Computed values

| formula | symmetry | case | method | remark | result |
|---|---|---|---|---|---|
| (101) face of alpha-cristobalite SiO$_2$ carrying 4.9 hydroxyls per square nanometre as single silanols | - | Cl atom (in ClSb; bonded to Sb; accepting an H bond from O) of the adsorbed product of the step O-SbCl2* + H → O-SbCl* + HCl (earlier: SbCl3 binds at O-H and loses Cl as HCl), coverage 0.61 per nm² | PBEsol ΔSCF on r2SCAN+rVV10 geometries | its lab check passed, but had no case like this; the product may have lower forms; less sure, as electrons probably drifted into a level that the hole pulls down | Cl 2p3/2 core-level binding energy (CLBE, from the surface's pre-adsorption vacuum level, aligned to one measured peak) 204.94 eV |
| Si$_2$CN$_4$ | Aea2, no. 41 | point defect Co$_{Si}$, with chemical potentials relative to the elements of 0 eV for Co and -2.98 eV for Si | r2SCAN with HSE06 band edges | the host itself is unstable; the chemical potentials are unsure; not checked against measurements | defect formation energy ΔH$_D$,q (q = +1, E$_F$ = E$_V$) 2.17 eV; defect formation energy ΔH$_D$,q (q = 0, E$_F$ = E$_V$) 2.73 eV; defect formation energy ΔH$_D$,q (q = -1, E$_F$ = E$_V$) 4.31 eV; defect formation energy ΔH$_D$,q (q = -2, E$_F$ = E$_V$) 7.53 eV; defect formation energy with E$_F$ halfway between the VBM and CBM 1.42 eV |
| amorphous In-Zn oxide (In:Zn = 1:5) | - | Zn atom (bonded to 4 O; 3.30 Å from the defect) at interstitial H (charge -1; as H on metal; nearest metals Zn at 1.6 Å, Zn at 1.9 Å, Zn at 2.1 Å, Zn at 3.0 Å and Zn at 3.1 Å) | r²SCAN | such values missed their lab check; a learned potential made the glass; usually not the lowest form at this charge | zinc-67 quadrupolar coupling C_Q -21.5 MHz; quadrupolar asymmetry parameter η$_Q$ 0.42 |
| surface reaction CH$_3$CH(CH$_3$)OH(ads) → CH$_3$C(CH$_3$)OH(ads) + H(ads) on Cp-covered Ru(0001) (1.9 Cp nm⁻²) | - | 1.59 nm² cell | rev-vdW-DF2 | this method missed its lab check on clean surfaces' barriers; any barrier to entering the layer is left out | E$_{TS}$ relative to the gas-phase reactant 0.25 eV |
| rutile GeO2 | P42/mnm | Cu on Ge's site, charge -2, spin 1/2, about C2h symmetry, nucleus: Ge with 6 O at 1.83 to 1.96 Å, 3.38 Å from the atom with the most spin, mean of 2 alike | HSE06 | - | spin density integrated over the atom's Voronoi cell 0.002 electrons; s-orbital spin population in the atom's PAW sphere 0.001 electrons; site-projected net spin of p character (PAW sphere) 0.001 electrons; d contribution to the site's PAW-sphere spin magnetisation 0.001 electrons |
| reaction W(CO)6(g) + 2 (CH3)2NNH2(g) → W(s) + 3 CH3NCH2(g) + 3 CO2(g) + HCN(g) | - | - | CCSD(T) with measured sublimation enthalpies | - | reaction enthalpy at 298 K -0.28 eV |
| monoclinic ZrO$_2$ | P2$_1$/c, no. 14 | Si$_{Zr}$–O$_{i}$ complex, charge +1, spin 1/2, about C1 symmetry, nucleus: O with 1 O at 1.32 Å and 2 Zr at 2.24 to 2.55 Å, 1.32 Å from the atom with the most spin | PBEsol on HSE06 geometries | - | a$_{iso}$(¹⁷O) -11.8 MHz; electron–nuclear dipolar coupling constant T for ¹⁷O (A∥ = A$_{iso}$ + 2T) -54.2 MHz; ¹⁷O nuclear quadrupole coupling e²Qq/h -14.2 MHz; spin density integrated over the atom's Voronoi cell 0.318 electrons |
| Ge at the Σ3 (112)[1-10] symmetric tilt grain boundary in fcc Cu | - | one solute atom per 0.63 nm² | RPBE | only its sign in r2SCAN was checked against measurements | Δ(2γ_int) per solute atom in the Rice-Wang model, solute at its most stable site on either fracture surface (negative = embrittling) -0.60 eV |
| near-interface carbon interstitial in Al$_2$O$_3$/4H-SiC(0001) | - | 3.1 Å into the amorphous Al2O3 from interface 1, the Si face, (0001), of 4H-SiC against Al2O3, bonded to 1 Al + 2 O at charge +2, bonded to 4 Al at charge -4 | HSE06 | one site in one model; the defect moves or rebonds away from this site; its depth differs with its charge; this method missed its lab check | A$_{iso}$(C-13) at the site of maximum spin density, q = -3 50.4 MHz |
| (0001) face of β-Si$_3$N$_4$ bearing 6.0 NH$_2$ and 6.0 NH per 100 Å² | - | reaction N-AlEt2* + N2H4 → N-AlEt(NHNH2)* + C2H6 (co-reactant's ligand exchange; following N-H* + AlEt3 → N-AlEt2* + C2H6; the grafted Al is bonded to one N and two NH2 of the surface), 1.50 nm² cell | RPBE//r2SCAN+rVV10 | r2SCAN+rVV10 missed its lab check on barriers; a higher saddle may lie on the way | intrinsic activation energy (adsorbed state to transition state) 1.45 eV; transition-state energy relative to the separated reactants 1.40 eV; reverse activation energy relative to the adsorbed products 2.23 eV |
| antipolar orthorhombic Pbca ZrO$_2$ with a neodymium cation fraction of 6.25% and a compensating oxygen-vacancy concentration of 1.56% of O sites | - | clamped to the polar phase's (001) plane at 0% biaxial strain, in its own lowest orientation, one quasi-random Zr30Nd2O63 cell | PBEsol | not checked against measurements | min(a$_{pc}$, b$_{pc}$, c$_{pc}$) 5.073 angstrom; intermediate axis length of the pseudocubic unit cell 5.097 angstrom; longest pseudocubic axis 5.279 angstrom |
| gas-phase reaction Hf(MeCp)2(CH3)2 + SiH(NH2)3 → HfH(MeCp)2(CH3) + Si(CH3)(NH2)3 | - | second reactant: a molecular model of a hydride on nitride; surface modeled: silicon nitride | transition-state theory with Eckart tunneling on PW6B95-D3(BJ)//ωB97X-D3(BJ) | not checked against measurements | log₁₀ of the second-order rate constant (cm³ molecule⁻¹ s⁻¹) in the infinite-pressure limit at 100 °C -26.1; log₁₀ of the second-order rate constant (cm³ molecule⁻¹ s⁻¹) in the infinite-pressure limit at 200 °C -24.4; log₁₀ of the second-order rate constant (cm³ molecule⁻¹ s⁻¹) in the infinite-pressure limit at 300 °C -23.2; log₁₀ of the second-order rate constant (cm³ molecule⁻¹ s⁻¹) in the infinite-pressure limit at 400 °C -22.4 |